Calculated properties

Within HSE06+D3, TlCl$_2$Br (space group Cm) (at a pressure of 1.5 GPa) is found to have a maximum first-shell Tl–neighbour separation r$_{max}$ of 2.712 Å and a ΔV/V of -9.658 %.